DFT results

At the DFT-HSE06 level, an O vacancy with added NH near the interface of amorphous Al2O3 on bixbyite In2O3(001) (located in bixbyite-type In$_2$O$_3$ at a distance of 0.0 Å from interface 1) (remark: one site in one model; shallow levels aren't counted) shows a stable charge state with the Fermi level at the valence band maximum of bixbyite In$_2$O$_3$ of 2 e and a ground-state defect charge q for ε$_F$ at the conduction-band minimum of In$_2$O$_3$ (bixbyite) of 0.00 e.